rev-vdW-DF2 run on the reaction CH3C(O)O* → CH2C(O)O* + H* on Ru(10-15) finished: C-H distance in the transition state (breaking bond) = 1.47 Å, magnitude of the transition state's imaginary frequency (rigid slab) = 852 cm-1, net Bader charge on the adsorbate in the transition state = -0.79 e, zero-point correction to the forward barrier = -0.17 eV